Calculated properties

At the HSE06 level, wurtzite AlN with 4.17% Dy on the cation sublattice (fully relaxed, single Al46Dy2N48 SQS) (remark: not checked against measurements) shows a lattice constant a of 3.134 Å and a lattice constant c of 5.001 Å.

According to r²SCAN, vacancy-assisted Au migration in titanium carbide (TiC) (Fm-3m, no. 225) (substitutional on the C site, paired with V_C) (remark: this method missed its lab check) has an activation energy of diffusion at a fixed vacancy concentration of 3.09 eV.